With HSE06 hybrid DFT, we obtain for the point defect K(i) in cubic SrTiO3 [Pm-3m] (each chemical potential set to the energy per atom of the pure element) (remark: a lower state may be missing; not checked against measurements) a formation energy with Fermi level in mid gap of 4.48 eV, a most stable charge with Fermi level in mid gap of 1 e and a formation energy with Fermi level at valence band top (charge +1) of 2.81 eV.